Simulation summary

## ZrRuIrIn (F-43m)
r²SCAN results
colour CIELAB (L*): 74
colour CIELAB (a*): 9
colour CIELAB (b*): 0.00
colour CIELAB (C*): 9

## Al5PdNiZr (I4mm)
r²SCAN results
colour CIELAB (L*): 77
colour CIELAB (a*): 2
colour CIELAB (b*): 3
colour CIELAB (C*): 4

## Sn5Sb4As (I4/mmm)
r²SCAN+rVV10 results
colour CIELAB (L*): 93
colour CIELAB (a*): 0.00
colour CIELAB (b*): -1
colour CIELAB (C*): 1

## Y2B3C (Pmm2)
r²SCAN results
colour CIELAB (L*): 67
colour CIELAB (a*): -1
colour CIELAB (b*): -3
colour CIELAB (C*): 4

## La4InAl3 (R-3m)
r²SCAN results
colour CIELAB (L*): 81
colour CIELAB (a*): -1
colour CIELAB (b*): -7
colour CIELAB (C*): 7

## SnAu2La2 (Immm)
r²SCAN results
colour CIELAB (L*): 77
colour CIELAB (a*): 1
colour CIELAB (b*): 4
colour CIELAB (C*): 4

## CaY2P (R-3m)
r²SCAN+rVV10 results
colour CIELAB (L*): 64
colour CIELAB (a*): 4
colour CIELAB (b*): 12
colour CIELAB (C*): 13

## Mn2C (P-31m)
r²SCAN results
colour CIELAB (L*): 75
colour CIELAB (a*): 2
colour CIELAB (b*): 2
colour CIELAB (C*): 3

## ZnFe4Y (F-43m)
r²SCAN results
colour CIELAB (L*): 80
colour CIELAB (a*): -1
colour CIELAB (b*): 3
colour CIELAB (C*): 3

## Zn2CuCa2Sb3 (P6_3/mmc)
r²SCAN+rVV10 results
colour CIELAB (L*): 76
colour CIELAB (a*): -4
colour CIELAB (b*): 1
colour CIELAB (C*): 5

## Ni7TaAs2 (I4/mmm)
r²SCAN results
colour CIELAB (L*): 82
colour CIELAB (a*): 1
colour CIELAB (b*): 5
colour CIELAB (C*): 5

## NiTa2TeSe4 (Cmcm)
r²SCAN+rVV10 results
colour CIELAB (L*): 68
colour CIELAB (a*): -5
colour CIELAB (b*): 3
colour CIELAB (C*): 6

## InZn3La4 (R-3m)
r²SCAN results
colour CIELAB (L*): 83
colour CIELAB (a*): -4
colour CIELAB (b*): 1
colour CIELAB (C*): 4

## SnIn2Sr (P2_1/m)
r²SCAN results
colour CIELAB (L*): 81
colour CIELAB (a*): -1
colour CIELAB (b*): 1
colour CIELAB (C*): 2

## PtRh4Sr2B4 (Fmmm)
r²SCAN results
colour CIELAB (L*): 76
colour CIELAB (a*): 4
colour CIELAB (b*): 10
colour CIELAB (C*): 11

## Ni4La3Ca3 (Amm2)
r²SCAN results
colour CIELAB (L*): 80
colour CIELAB (a*): -2
colour CIELAB (b*): 3
colour CIELAB (C*): 3